Task: estimate the r²SCAN+rVV10 result for the reaction Hf(NMe2)4 → HfC8H24N4(H)* (in which the surface's O-H bond parts, with what it took from the surface in brackets; Hf(NMe2)4 = tetrakis(dimethylamido)hafnium) at a full inhibitor layer of chlorotrimethylsilane (bound by SiMe3Cl + H* → SiC3H9* + HCl; 2.5 per nm²), less one molecule per cell, on amorphous HfO2 with 6.7 OH per 100 Å² of surface (1.19 nm² of surface per supercell) (remark: one patch of a glass that a learned potential made).
Answer: Bader charge on the reacting O atom in the transition state -1.34 e, Bader charge on the reacting H atom in the transition state 0.57 e and Bader charge on the reacting N atom in the transition state -1.23 e

Q: What does HSE06 on r²SCAN geometries give for a Ga atom (bonded to 5 O; 2.50 Å from the defect) at an O vacancy holding two H (charge +2; as one H on metal and a hydroxyl; the missing O was bonded to 2 In and 1 Zn; nearest metals In at 1.9 Å, Zn at 2.3 Å, In at 2.6 Å, Ga at 2.9 Å and Ga at 3.3 Å) in amorphous In-Ga-Zn-O (In:Ga:Zn = 3:2:1) (remark: such values missed their lab check; a learned potential made the glass)?
A: The C_Q (e²qQ/h) of ⁷¹Ga is 18.2 MHz.

Task: estimate the RPBE//rev-vdW-DF2 result for the reaction CpH* → (Cp)* + H* on Co/Si-terminated CoSi(100) (remark: not checked against measurements).
Answer: reaction energy E_rxn, non-interacting separate adsorbates 0.08 eV

Task: estimate the transition-state theory on optB88-vdW//r²SCAN+rVV10 result for the reaction 2 SiC4H11O3* → SiC4H10O3* + C4H10 + SiH2O3* at a full inhibitor layer of butyltrihydroxysilane (bound by Si(nBu)(OH)3 → SiC4H11O3* + ½ H2; 5.4 per nm²) on bare W(110) (1.48 nm² cell) (remark: r2SCAN+rVV10 missed its lab check on layers' densities and losses; other bonds change too).
Answer: forward activation energy from the Arrhenius equation at 250 °C 2.27 eV and log10[k₊ (s⁻¹)] for the forward reaction at 250 °C -8.0

Task: estimate the DD-r²SCAN result for interstitial Au in 4H-SiC [P63mc] (net spin 1 μB at charge 0 and 0 μB at charge -1, in a metastable form at charge 0) (remark: one charge is never the lowest (negative U)).
Answer: configuration-coordinate difference ΔQ between the q = 0 and q = -1 equilibrium geometries 1.61 amu^½ Å and max. atomic displacement, 0/-1 0.13 Å

Q: What does scalar-relativistic r²SCAN give for an isolated As⁰–Pd⁰ atom pair (minimum-energy electronic state among those found)?
A: The highest occupied molecular orbital energy at a separation of 2.2 Å is -5.07 eV.

Q: What does ωB97M-V/SMD//B3LYP-D4 with no outer waters give for aqueous [Pt(NH3)2(OH)(H2O)]⁺ (square planar, singlet)?
A: The net atomic charge of platinum from intrinsic atomic orbitals is 0.81 e, the average intrinsic atomic orbital (IAO) charge per ammonia ligand is 0.31 e, the total IAO partial charge of the H₂O ligand is 0.19 e, the IAO charge on the hydroxide ligand is -0.63 e and the IAO partial charge of the most positively charged hydrogen atom is 0.448 e.

Q: What does harmonic transition-state theory on RPBE//rev-vdW-DF2 give for the decomposition of surface-bound AlH2(CH3) to surface-bound AlH2 and CH3 on aluminum-terminated Al3Ti(110)?
A: The log10(kf/s⁻¹) at 200 °C is 6.3, the log10(kf/s⁻¹) at 300 °C is 7.4, the log10(kf/s⁻¹) at 400 °C is 8.2, the log10 of the reverse rate coefficient in s⁻¹ per surface site at 300 °C, for unit coverages of the reacting species is 11.1 and the log10 of the probability of reaction per surface impingement from the gas at 300 °C is 0.0.

Q: What does ωB97M-V//PBE0-D3(BJ) give for the gas-phase reaction Sn(NHtBu)4 → Sn(NH2)(NHtBu)3 + Me2C=CH2 (remark: not checked against measurements)?
A: The Δ‡H at 298 K (one step) is 266.0 kJ/mol, the Gibbs activation energy of the one-step reaction at 298 K and 1 bar is 268 kJ/mol, the Gibbs activation energy of the one-step reaction at 500 K and 1 bar is 270 kJ/mol and the Gibbs activation energy of the one-step reaction at 700 K and 1 bar is 272 kJ/mol.

Q: What does r2SCAN meta-GGA give for the antipolar Pbca phase of HfO2 with Al and Ta substituted on 6.25% and 6.25% of the cation sites, respectively (fully relaxed Hf28Al2Ta2O64 supercell, one special quasi-random structure) (remark: not checked against measurements)?
A: The shortest axis of the pseudocubic unit cell is 4.973 Å, the intermediate-length cell edge in the pseudocubic setting is 5.040 Å and the maximum pseudocubic lattice parameter is 5.199 Å.

Task: estimate the PBE0-D3(BJ)//ωB97X-D3(BJ) result for the gas-phase protolysis Ru(EtCp)(dmpd) + HCl → Ru(dmpd)Cl + EtCpH (EtCpH: 1-ethylcyclopentadiene, dmpd: 2,4-dimethylpentadienyl) (remark: the same calculation in ωB97M-V missed its lab check on transition metals' reaction enthalpies).
Answer: H(products) − H(reactants) at 298 K 143.9 kJ/mol

Q: What does HSE06 on r²SCAN+rVV10 geometries give for the tetragonal (P42/nmc) phase of Hf0.5Zr0.5O2 doped with Gd on 6.25% of cation sites, with 1.56% of the O sites vacant for charge compensation (lattice-matched to the polar phase's (001) plane under +3% biaxial strain, own minimum-energy orientation, cation disorder from a single Hf15Zr15Gd2O63 SQS) (remark: not checked against measurements; the tetragonal cell is distorted, and is tetragonal only on average; 4f levels left out)?
A: The theoretical Eg (counting any defect levels) is 5.5 eV.

Task: estimate the detailed balance with unit sticking on RPBE//rev-vdW-DF2 result for MoOCl3 adsorbed on Si-terminated t-MoSi2(112) (remark: the same calculation in rev-vdW-DF2 missed its lab check on binding energies; some starts fell apart, so it may be short-lived).
Answer: log₁₀ of the desorption rate coefficient in s⁻¹ at 200 °C 4.9, log₁₀ of the desorption rate coefficient in s⁻¹ at 300 °C 7.4 and log₁₀ of the desorption rate coefficient in s⁻¹ at 400 °C 9.1

Task: estimate the ωB97X-D3(BJ) result for the gas-phase oxidative addition Rh(MeCp) + NH3 → RhH(MeCp)(NH2).
Answer: Hirshfeld partial charge on Rh in the reaction product 0.29 e

Task: estimate the r²SCAN+rVV10//rev-vdW-DF2 result for CH3Cl bound to the Si-terminated (210) face of HfSi (unit cell with b < c < a) (remark: the same calculation in rev-vdW-DF2 missed its lab check on binding energies).
Answer: free energy of adsorption with harmonic vibrational contributions at 200 °C and 10 Pa 0.25 eV, free energy of adsorption with harmonic vibrational contributions at 300 °C and 10 Pa 0.47 eV and free energy of adsorption with harmonic vibrational contributions at 400 °C and 10 Pa 0.68 eV

Task: estimate the r2SCAN meta-GGA result for the point defect Vac_Nb in Nb [Im-3m, cubic].
Answer: relaxation volume in a 216-site supercell -8.2 Å³ and d_min(vacancy–Nb) 2.73 Å

Q: What does RPBE//rev-vdW-DF2 give for the reaction Si2H6* → SiH3SiH2* + H* on Si-terminated CoSi2(111) precovered with 6.3 CH2CHCH2 per nm² (1.12 nm² cell) (remark: not checked against measurements; the surface itself rearranges; the layer rearranges into a higher form than its reference, and a lower one may exist; the search may have missed a lower arrangement of the layer)?
A: The reaction energy E_rxn, non-interacting separate adsorbates is 1.57 eV.

Task: estimate the DFT-LDA result for layered hexagonal (held flat) AlN with Mg on 25% of the cation sites and Zr on 25% of the cation sites (stress-free, one quasi-random Al24Mg12Zr12N48 cell) (remark: not checked against measurements).
Answer: energy relative to the wurtzite phase 8.2 meV per formula unit

Q: What does transition-state theory on ωB97M-V//r²SCAN+rVV10 give for tris(acetylacetonato)iridium adsorbed on a full inhibitor layer of (dimethylamino)trimethylsilane (bound by SiMe3(NMe2) + H* → SiC3H9* + C2H7N; 2.8 per nm²), less one molecule per cell, on amorphous SiO2 with 4.1 OH per 100 Å² of surface (lateral cell area 1.45 nm², under 10 Pa of gas) (remark: not checked against measurements; one patch of a glass that a learned potential made; the slab has a lower form; with estimated vibrations)?
A: The log10 of the equilibrium fractional coverage by the intact molecule at 250 °C, ignoring reactions is -7.0.

Q: What does HSE06 on r²SCAN geometries give for an O atom (neighbours Zn at 1.90 Å (which has 2 O), Zn at 2.08 Å (4 O), Zn at 2.12 Å (4 O), Zn at 2.18 Å (4 O), Zn at 2.23 Å (5 O); 3.05 Å from the defect) at an O vacancy (charge +1; the missing O was bonded to 1 Ga and 3 Zn; nearest metals Zn at 1.7 Å, Zn at 2.0 Å, Zn at 2.6 Å, Ga at 2.7 Å and Ga at 3.4 Å) in amorphous In-Ga-Zn oxide (In:Ga:Zn = 1:3:6) (remark: not checked against measurements; a learned potential made the glass; this form is never the stable one in HSE06)?
A: The A_iso(¹⁷O) is -47.5 MHz, the oxygen-17 principal hyperfine parameter A of smallest magnitude is -36.3 MHz, the principal ¹⁷O HFCC (middle in magnitude) is -37.4 MHz and the largest-magnitude principal value of the ¹⁷O hyperfine tensor is -68.7 MHz.

Task: estimate the rev-vdW-DF2 result for Ta(CO)2 surface species on a TaSi2(10-12) slab with silicon termination.
Answer: q_Bader(ads) 0.38 e, adsorbate-induced work function change, one adsorbate per 1.53 nm² 0.14 eV and highest harmonic vibrational frequency of the adsorbate 1964 cm-1

Q: What does scalar-relativistic PBE0 give for an isolated P⁰–Rh⁰ atom pair (ΔE = E_pair − ΣE_atom, lowest electronic state identified) (remark: not checked against measurements)?
A: The interaction energy at a separation of 0.2 Å is 11990.5 eV, the interaction energy at a separation of 0.25 Å is 7350.4 eV, the interaction energy at a separation of 0.3 Å is 4846.9 eV, the interaction energy at a separation of 0.35 Å is 3376.4 eV, the interaction energy at a separation of 0.4 Å is 2383.5 eV and the interaction energy at a separation of 0.45 Å is 1701.3 eV.

Task: estimate the PBEsol on HSE06 geometries result for Ga on Zn's site next to N on O's site in InGaZnO4 [P2/m] (Ga and Zn ordered in rows, charge +1, spin 1/2, on the O site with 2 Ga and 2 Zn at a mean 2.03 Å, about Cs symmetry, nucleus: N with 3 Ga at 1.93 to 1.96 Å, part of the defect and with the most spin).
Answer: ¹⁴N isotropic hyperfine coupling constant 24.6 MHz, ¹⁴N anisotropic hyperfine constant b (A∥ = a + 2b) 34.2 MHz, CQ(¹⁴N) 3.23 MHz and Voronoi spin population of the atom 0.730 electrons

Q: What does LAK give for an O vacancy in an Mo(110)/monoclinic HfO2(010)/Mo(110) stack (3-fold Hf-coordinated site in m-HfO2, 9.6 Å from the electrode's outermost plane at interface 2, 9.4×10¹³ cm⁻²) (remark: one site in one model; not checked against measurements)?
A: The defect formation energy for electrons exchanged with the electrode Fermi level, with respect to O2 molecules is 6.78 eV, the scavenging energy for moving this site's O to an interstitial site inside the electrode (negative = favourable) is 6.17 eV and the interface segregation energy of O from this site, nearer interface (negative if favourable) is 1.85 eV.

Q: What does PBEsol + Boltzmann transport with a constant mean free path give for BaPd2As2 [I4/mmm, tetragonal] (cell and coordinates from the r²SCAN meta-GGA) (remark: not checked against measurements)?
A: The relative resistivity change in a transverse magnetic field (orbital effect, averaged over three axes, B times mean free path of 100 T nm) is 5.2 %, the relative resistivity change in a transverse magnetic field (orbital effect, averaged over three axes, B times mean free path of 1000 T nm) is 78 %, the ordinary (orbital) longitudinal magnetoresistance averaged over three axes at a field–mean-free-path product of 100 T nm is 2.0 % and the ordinary (orbital) longitudinal magnetoresistance averaged over three axes at a field–mean-free-path product of 1000 T nm is 26 %.

Q: What does r2SCAN meta-GGA give for Zn at the Cu(111)/TaN(0001) coincidence interface with Ta-terminated WC-type TaN (A = 0.66 nm² per solute, coincidence lattice of 4:3 surface meshes, azimuthal rotation 30°, TaN strained by -0.6% and -0.6%) (remark: this method missed its lab check; an idealized interface, with no sites tried inside the TaN; the host has moments that may be an artifact; the conductor would break within itself first)?
A: The change in Griffith work of interfacial separation per solute atom (Rice-Wang, negative if embrittling), solute on the copper fracture surface is -0.19 eV and the areal change in interface separation energy caused by the solute, solute left on the Cu surface is -0.05 J/m².

Q: What does r²SCAN+rVV10 give for polar Pca2₁ Hf0.5Zr0.5O2 containing Ca on 3.12% of cation sites together with compensating O-site vacancies on 1.56% of O sites ((001) film, -3% biaxial strain, one Zr16Hf15CaO63 SQS) (remark: not checked against measurements)?
A: The mean static relative permittivity at constant strain is 21.4, the static dielectric constant normal to the film at fixed strain is 24.5, the mean electronic dielectric constant is 4.86, the static relative permittivity εr along the long axis a at constant strain is 18.3, the low-frequency dielectric constant along [010], clamped cell is 21.3 and the static dielectric constant along the polar c axis at fixed strain is 24.5.

Q: What does HSE06-D3(BJ)//r²SCAN+rVV10 give for the reaction N-H* + MoCl5 → N-MoCl4* + HCl at a full inhibitor layer of CF3COOH (bound by CF3COOH + NH2* → C2O2F3* + NH3; 3.4 per nm²) on a-Si3N4 slab terminated by NH2 (4.3 nm⁻²) and NH (4.3 nm⁻²) (1.16 nm² of surface per supercell) (remark: not checked against measurements; its edge-sharing tetrahedra may be unusually reactive; one patch of a glass that a learned potential made; the slab has a lower form)?
A: The transition-state energy relative to the separated reactants is 1.53 eV, the ΔE‡ (from the adsorbed state) is 2.17 eV, the ΔETS, inhibited minus uninhibited surface, each at its best site is 2.79 eV, the E(adsorbed products) − E(separated reactants) is -0.41 eV and the ΔE, separated reactants → separated products is -0.20 eV.

Q: What does RPBE//rev-vdW-DF2 give for atomic F adlayer on Al/Ir-terminated IrAl(110) (slab area 1.02 × 10⁻¹⁴ cm² per cell) (remark: not checked against measurements; the surface itself rearranges; may be far too high, as forms that rebuild the surface were set aside)?
A: The average formation energy per adsorbate with respect to F2 gas, 11.7 adsorbates/nm² is -3.09 eV and the average formation energy per adsorbate with respect to F2 gas, 13.7 adsorbates/nm² is -3.09 eV.

Q: What does r²SCAN+rVV10 give for the reaction Ti-O + NH3 → Ti-NH2 + H-O of one molecule with one Ti-O bond in amorphous TiO2 (at one 2.02 Å bond picked as typical, with the attacked Ti bonded to 6 O, and the leaving O to 3 Ti at angles of 109° and 129° to the bond) (remark: this method missed its lab check on reaction energies; a learned potential made the glass; other bonds change too; the search is unsure in glasses with a metal; the attacked bond doesn't fully break)?
A: The free energy change of the reaction at 25 °C with every gaseous species at 1 bar is 2.02 eV, the free energy change of the reaction at 400 °C with every gaseous species at 1 bar is 2.68 eV and the free energy change of the reaction at 900 °C with every gaseous species at 1 bar is 3.52 eV.

Task: estimate the HSE06 ΔSCF on r²SCAN geometries result for the Mg_Zn-Al_Zn complex in ZnO (charge +1, atom: Mg with 4 O at 1.95 to 2.01 Å, part of the defect) (remark: such values missed their lab check, which had only other elements; the frozen core may make Mg's shifts 10 to 20% too large).
Answer: Mg 2p core-level shift with respect to Mg_Zn in the 0 charge state 0.63 eV

Task: estimate the HSE06 ΔSCF result for an In atom (bonded to 4 O at 2.08 to 2.16 Å and 1 F at 2.30 Å; bonded to the added F; 0.6 Å into the amorphous Al2O3 from the interface) at an O vacancy with added F (charge +1; 2.3 Å into the amorphous Al2O3 from the interface) in a stack of amorphous Al2O3 on amorphous InGaZnO4 (remark: atoms' shifts narrowly missed their lab check; one small model of the interface; the band offset between the layers probably has the wrong sign).
Answer: ΔEB(In 3d) referenced to the average line position inside the a-InGaZnO4 layer without the defect 0.55 eV